Simulation summary

Na2Zn5S6 in P-4m2, face: (1 0 0) | r2SCAN+rVV10 | γ_(100) for the most stable termination: 0.66 J m⁻²